DFT results

Calculations on the sulfur-gallium pair (S_O–Ga_Si) in α-quartz SiO2 [P3221] (defect charge of -1) with r2SCAN (remark: such values missed their lab check) yield an initial-state O 1s binding-energy shift from the perfect crystal (one atom 3.8 Å from the defect's centre, the higher in value of 2 sorts there) of -0.80 eV, an initial-state O 1s binding-energy shift from the perfect crystal (one atom 3.9 Å from the defect's centre) of -0.69 eV and an initial-state O 1s binding-energy shift from the perfect crystal (one atom 4.7 Å from the defect's centre) of -0.88 eV.